Calculated properties

Formula, Symmetry, System, Method, E_vac − EF [eV]
Ti7W(CO3)16, P-1, (-111) surface, r2SCAN, 5.84
CaAl2Ge2(116) slab, "I4/mmm, tetragonal", -, r2SCAN, 3.78
ScReAl(021) slab, "Cmcm, orthorhombic", -, r2SCAN, 3.53
Y2Co2Al(112) slab, "Immm, orthorhombic", -, r2SCAN, 3.53